{"formula": "NiAuSn3", "sg": "P21/c", "case": "(100) surface, 13.1 Å film", "xc": "HSE06 hybrid DFT", "calculated VBM–CBM gap [eV]": 0.00}
{"formula": "V5Cr3", "sg": "P4/mmm", "xc": "DFT (PBEsol)", "calculated VBM–CBM gap [eV]": 0.00}
{"formula": "CdTl2GeS4", "sg": "I-42m", "case": "(001) surface plane, 9.7 Å film", "xc": "HSE06 hybrid DFT", "calculated VBM–CBM gap [eV]": 0.21}
{"formula": "Ga6As4PSb", "sg": "P1", "xc": "PBE0", "calculated VBM–CBM gap [eV]": 1.46}
{"formula": "Cd3STe2", "sg": "Imm2", "xc": "mTASK", "calculated VBM–CBM gap [eV]": 1.99}
{"formula": "Zr3Ni2Ge4", "sg": "C2/m", "xc": "HSE06 hybrid DFT", "calculated VBM–CBM gap [eV]": 0.00}
{"formula": "Y2ScAu2", "sg": "P4/mbm", "case": "(101) surface, 11.8 Å film", "xc": "HSE12", "calculated VBM–CBM gap [eV]": 0.00}
{"formula": "BiSr2SbO6", "sg": "R3", "xc": "DD-RSH-CAM", "calculated VBM–CBM gap [eV]": 4.97}